Computed values

r²SCAN predicts that monoclinic Pt3Si has a computed band gap of 0.0 eV.
r²SCAN predicts that Cu2In in Cmcm (+1.5% biaxial strain in the (001) plane, other dimensions held) (remark: without LO-TO splitting) has a highest zone-center phonon of 210 cm⁻¹.
r2SCAN+SOC gives Ta2PtGa3 in R-3m (on the lattice of Ta2PtCu3) a computed band gap of 0.0 eV.
HISS+SOC gives Cu2ThSb2 in P-3m1 (on the lattice of Na2ThSb2) a computed smallest direct gap of 1.069 eV.
HSE gives CaAuZn2Si in I4mm (-1.2% uniaxial strain along [100]) a computed band gap of 0.0 eV.
HSE predicts that Ag2CdSiSe3Te in Cm has a lattice constant a of 8.507 Å, a lattice constant b of 8.345 Å, a lattice constant c of 7.431 Å, a density of 5.481 g/cm³, a mean distance to the nearest neighbour of 2.461 Å and a β of the conventional cell of 124.1 °.
r²SCAN gives TiAg2Au in I4/mmm (remark: doubtful: it relaxed to a cell whose proportions differ from the given one's by over 8%) a formation energy of -0.1 eV per atom.
r2SCAN+SOC predicts that Zr3AlCN in P-3m1 has a formation energy of -1.2 eV per atom.